{"formula": "Ir2Pt2Ni3Al7", "sg": "P4/mmm", "xc": "HSE06 hybrid DFT", "theoretical band-gap energy [eV]": 0.00}
{"formula": "Zr₃S₂Se₂Te₂", "sg": "P3̄m1", "case": "-1% biaxial strain in the (0001) plane", "xc": "BEEF-vdW", "DOS within ~0.2 eV of E_F [states/eV per atom]": 0.246, "E_strain [meV per atom]": 2.038, "average in-plane stress (σ_xx + σ_yy)/2 (tensile > 0) [GPa]": -1.143}